Q: What does r²SCAN ΔSCF on r²SCAN+rVV10 geometries give for an O atom (in CH3AlClO3; bonded to C and O; accepting an H bond from O) of the adsorbed product of the step O-AlMeCl* + O3 → O-AlCl(OOOMe)* (earlier: AlMe2Cl monomer binds at O-H and loses Me as CH4) on hydroxylated α-Al2O3(0001) (15.3 bridging OH/nm²) (surface concentration Γ = 0.73 nm⁻²) (remark: its lab check passed, but had no case like this; the product may have lower forms; less sure, as electrons probably drifted into a level that the hole pulls down)?
A: The O 1s core ionization energy (relative to the vacuum level of the surface with no adsorbate, calibrated using one experimental peak) is 537.43 eV, the ΔEB(O 1s) relative to the substrate line is 3.19 eV and the O 1s XPS shift due to final-state effects, measured from the substrate's own peak is 0.01 eV.

Task: estimate the LAK with a full core hole on r²SCAN geometries result for an O atom (neighbours Zn at 1.94 Å (which has 4 O), Zn at 1.97 Å (5 O), Zn at 2.10 Å (5 O), In at 2.12 Å (6 O)) in a-In-Zn-O (cation ratio In:Zn = 1:5) (melt-quench model no. 2, without defects, 1 eV smearing, energy calibration from the experimental ZnO peak position) (remark: such values missed their lab check; a learned potential made the glass).
Answer: oxygen K-edge XAS onset (0.25 Mb cross-section threshold) 532.20 eV, O K-edge XAS centroid (528–548 eV) 538.47 eV, energy position of peak 1 of 2 in the O K-edge X-ray absorption near-edge structure 534.6 eV and hν at the 2nd of 2 O K-edge absorption maxima 536.5 eV

Q: What does r²SCAN on r²SCAN+rVV10 geometries give for a C atom (in C9H22O4V; bonded to H, O and 2 C; one of 3 alike) of the adsorbed product of the step O-H* + VO(OiPr)3 → O-V(OH)(OiPr)3* on α-cristobalite SiO2 (101) with silanol number αOH = 4.9 nm⁻² (single silanols) (surface concentration Γ = 0.61 nm⁻²) (remark: the product may have lower forms)?
A: The atoms-in-molecules (AIM) charge on C in the ground state is 0.44 e, the Bader atomic charge q(C) in the core-hole final state, hole charge counted is -0.57 e, the Bader electron gain ΔN of the adsorbate in response to core ionization (overestimates the transferred charge) is 0.12 and the CLS_max − CLS_min for C 1s over like atoms (initial state) is 0.25 eV.

Q: What does harmonic transition-state theory on optB88-vdW//rev-vdW-DF2 give for the formation of SiH2N(CH3)2* and H* from SiH3N(CH3)2* on the Ni/Si-terminated NiSi(111) slab with N(CH3)2 preadsorbed at a surface density of 3.5 nm⁻² (supercell area of 1.16 nm²) (remark: the same calculation in rev-vdW-DF2 missed its lab check on clean surfaces' barriers; an adsorbed state may be short-lived; the barrier may be far too high, as the path may not begin at the reactant's lowest pose; getting through the layer probably has a higher barrier; may be too fast, as any rise to the separated fragments isn't counted)?
A: The log10(k1/s⁻¹), forward step, T = 200 °C is 3.3, the log10(k1/s⁻¹), forward step, T = 300 °C is 4.6 and the log10(k1/s⁻¹), forward step, T = 400 °C is 5.5.

Q: What does RPBE//rev-vdW-DF2 give for the conversion of 5 gaseous MoI4, 3 gaseous SiCl4 and 6 gaseous H2 into solid Mo5Si3, 10 gaseous I2 and 12 gaseous HCl (remark: this method missed its lab check, putting depositions too far uphill)?
A: The reaction energy (electronic) is 11.55 eV, the ΔG at 200 °C with each gas at 1 bar is 6.73 eV, the ΔG at 300 °C with each gas at 1 bar is 5.75 eV and the ΔG at 400 °C with each gas at 1 bar is 4.80 eV.

Q: What does G0W0@ωB97X-D3(BJ)//ωB97X-D3(BJ) give for gaseous TiCl3Br (name: bromotrichlorotitanium) (remark: not checked against measurements)?
A: The binding energy of the occupied level numbered 7 from the HOMO, degenerate sets counted once is 13.6 eV, the binding energy of the occupied level numbered 8 from the HOMO, degenerate sets counted once is 14.0 eV, the binding energy of the occupied level numbered 9 from the HOMO, degenerate sets counted once is 24.5 eV, the binding energy of the occupied level numbered 10 from the HOMO, degenerate sets counted once is 25.1 eV and the binding energy of the occupied level numbered 11 from the HOMO, degenerate sets counted once is 25.6 eV.

Task: estimate the r2SCAN result for a Ga atom (bonded to 4 O and 1 H; to 4 O without the defect; 2.06 Å from the defect) at an O vacancy with two H 2.2 and 4.7 Å away (charge +2; as one H on metal and a hydroxyl; the missing O was bonded to 2 In, 1 Ga and 1 Zn; the metals nearest to the vacant site are Zn at 2.0 Å, Ga at 2.1 Å, In at 2.5 Å, In at 2.9 Å and Ga at 3.2 Å) in amorphous indium gallium zinc oxide with an atomic ratio of In:Ga:Zn = 1:2:1 (remark: not checked against measurements; a learned potential made the glass; without the cell's charged background, about 0.2 eV higher per unit of positive charge; with the core hole its sign may differ).
Answer: initial-state Ga 1s core-level binding energy shift relative to the Ga average in the defect-free film 0.17 eV and ΔEB(Ga 1s, initial state) with respect to the same site in the defect-free cell 0.05 eV

Task: estimate the HSE06 result for a vacancy–O defect pair (V_{B}–O_{N}) in h-boron nitride (space group P63/mmc, no. 194) (at the measured lattice, charge 0, spin 1, about C2v symmetry, nucleus: B with 3 N at 1.40 to 1.45 Å, 1.4 Å from the atom with the most spin, mean of 2 alike) (remark: in a test radical the isotropic part was over 25% off the all-electron value).
Answer: isotropic component of the boron-11 hyperfine interaction -6.35 MHz and ¹¹B anisotropic hyperfine constant b (A∥ = a + 2b) 3.56 MHz

Task: estimate the r2SCAN result for a regular O atom near the interface of nitrided SiO2 on the polar faces of 4H-SiC (1.5 Å into the amorphous SiO2 from interface 2, the C face, (000-1), of 4H-SiC against nitrided SiO2, total charge +1, reaction: H in a bond of the channel → H on the interface's O) (remark: one path at one site in one model; only H's modes are counted; not checked against measurements).
Answer: ΔE_ZPE‡ (forward, H) -0.129 eV, zero-point energy contribution to the forward reaction barrier for deuterium -0.091 eV, ΔE_ZPE,rev (H) -0.144 eV, ZPE correction to the reverse activation energy (D) -0.102 eV, ZPE(final state) − ZPE(initial state), H isotope 0.015 eV and zero-point energy correction to the reaction energy, with deuterium 0.011 eV

Task: estimate the HSE06 result for a La–F defect pair (La_{Hf}–F_{O}) in HZO (space group Pc, no. 7) (polar orthorhombic phase, Hf and Zr in alternate (001) planes, charge +1, spin 1/2, on the O site with 1 Hf and 2 Zr at a mean 2.11 Å, about C1 symmetry, nucleus: Zr with 7 O at 2.02 to 2.29 Å, 4.02 Å from the atom with the most spin) (remark: a lower, rearranged state exists; the isotropic part is numerically unsure by about 3 MHz; the isotropic part lacks core polarization).
Answer: zirconium-91 principal hyperfine coupling (smallest in magnitude) -9.29 MHz, zirconium-91 principal hyperfine coupling (intermediate in magnitude) -9.48 MHz and largest-magnitude principal value of the ⁹¹Zr hyperfine tensor -26.0 MHz

Q: What does HSE06 ΔSCF give for an O atom (bonded to 1 S at 1.67 Å, 1 Al at 2.01 Å and 1 In at 2.06 Å; bonded to the added S; 1.7 Å into the amorphous InGaZnO4 from the interface) at an O vacancy with added S (charge +2; 1.6 Å into the amorphous InGaZnO4 from the interface) in a stack of non-crystalline Al2O3 layer over a non-crystalline InGaZnO4 underlayer (remark: atoms' shifts narrowly missed their lab check; one small model of the interface)?
A: The O 1s XPS peak shift toward higher binding energy from the average position inside the amorphous InGaZnO4 before the defect is introduced is 2.22 eV.

Task: estimate the r²SCAN ΔSCF result for an In atom (neighbours O at 2.05, 2.05, 2.10 and 2.17 Å; nearest metal Ga at 3.22 Å; 2.55 Å from the defect) at an O vacancy (charge +2; the missing O was bonded to 3 In and 1 Zn; nearest metals Zn at 2.4 Å, In at 2.4 Å, In at 2.5 Å, In at 2.7 Å and In at 2.9 Å) in amorphous indium gallium zinc oxide with an atomic ratio of In:Ga:Zn = 1:3:6 (remark: not checked against measurements; a learned potential made the glass; includes a lasting rearrangement of the glass; without the cell's charged background, about 0.2 eV higher per unit of positive charge).
Answer: ΔEB(In 3d) with respect to the pristine-film In average 0.67 eV

Q: What does scalar-relativistic r²SCAN give for an isolated neutral Re–Tl atom pair (rhenium projectile, thallium target at rest, energies in the laboratory system, classical scattering by the repulsive branch of the lowest state identified) (remark: not checked against measurements)?
A: The Sn at 191 eV is 567 eV Å², the Sn at 573 eV is 1110 eV Å², the Sn at 1911 eV is 2190 eV Å² and the Sn at 5733 eV is 3830 eV Å².

Q: What does RPBE on r²SCAN geometries give for interstitial Ir in dititanium nitride (space group P42/mnm, no. 136) (remark: not checked against measurements; a lower, disordered structure isn't counted)?
A: The solution energy of Ir relative to bulk Ir is 3.88 eV.

Q: What does rev-vdW-DF2 on r²SCAN+rVV10 geometries give for the reaction Si-O + NH3 → Si-NH2 + H-O of one molecule with one Si-O bond in amorphous CaMgSi2O6 (at one 1.62 Å bond picked for a low transition state, with the attacked Si bonded to 4 O, and the leaving O to 1 Si, 2 Mg and 1 Ca at angles of 77°, 96° and 147° to the bond) (remark: the same calculation in r2SCAN+rVV10 missed its lab check on reaction energies; a learned potential made the glass; other bonds change too; the search is unsure in glasses with a metal; the attacked bond doesn't fully break)?
A: The E(product) − E(empty glass) − E(free molecule) is 0.92 eV.

Q: What does r2SCAN give for Na+Al co-substituted rocksalt ZnO (cation-site fractions: 8.33% Na, 8.33% Al) (cell and ions relaxed to zero stress, single Zn40Na4Al4O48 SQS cell) (remark: the same calculation in r2SCAN+rVV10 missed its lab check)?
A: The relative energy (wurtzite phase = 0) is 111.7 meV per formula unit.